crystal, space group, system, theory, computed band gap [eV]
Pt4 Sc5 Sn1, "P4/mmm, #123", +0.8% uniaxial strain along [100], vdW-DF-cx, 0.00